Calculated properties

At the r2SCAN level, amorphous BN (sp²-bonded) containing one interstitial Y atom (total cell charge +3, mean over cells of the lowest-energy site) (remark: this method missed its lab check; the glass is a bond-switching model) shows a NN distance around Y of 2.22 Å.